Calculated properties

monoclinic KNiGa₂(PO₄)₃·2H₂O [C2/c], (001) facet, O-terminated, with a half-occupied layer of H and OH beneath, from the bulk band edges / DFT-HSE06 / ionization potential 8.8 eV
monoclinic BaPtP₂O₈ [C2/m], (001) facet, terminated by a half-occupied layer of Ba, with O beneath, from the bulk band edges / DFT-r2SCAN / ionization potential 3.2 eV
YScN2 [P4/mmm], (110) surface, ending in YScN2 over YScN2, from the bulk band edges / DFT-r2SCAN / ionization potential 3.4 eV
cubic Zn₄TeSe₃ [P-43m], (110) facet, Zn₂TeSe-terminated, with Zn₂Se₂ beneath, from the bulk band edges / DFT-HSE06 / ionization potential 6.1 eV